Within r2SCAN meta-GGA, MgAl2O4 [Fd-3m] (spinel, [100] tension, all other stress components relaxed) is found to have a d(Al–O) of the most stretched bond at tensile strain ε = 0% of 1.916 Å, a d(Al–O) of the most stretched bond at tensile strain ε = 1% of 1.926 Å, a d(Al–O) of the most stretched bond at tensile strain ε = 2.5% of 1.942 Å, a d(Al–O) of the most stretched bond at tensile strain ε = 5% of 1.972 Å, a d(Al–O) of the most stretched bond at tensile strain ε = 7.5% of 2.007 Å and a d(Al–O) of the most stretched bond at tensile strain ε = 10% of 2.047 Å.